Simulation summary

r²SCAN molecular dynamics gives the recoil ejection of Si(NH2) from the surface of amorphous Si2N2O with 1.7 NH2, 3.4 OH and 3.4 NH per nm² (kick along the outward normal to the group Si(NH2) as a whole, which has 2 Si-O and 1 Si-N bonds to the surface and whose Si lies 2.33 Å below the highest atom, 1.18 nm² cell at 0 K, one trajectory after a recoil of 21.56 eV) (remark: a learned potential made the glass) a sphere-integrated magnetic moment on the Si(NH$_{2}$) fragment after 65.23 fs of 0.04 μ_B, a sphere-integrated magnetic moment on the Si(NH$_{2}$) fragment after 80.94 fs of 0.14 μ_B and a sphere-integrated magnetic moment on the Si(NH$_{2}$) fragment after 97.44 fs of 0.17 μ_B.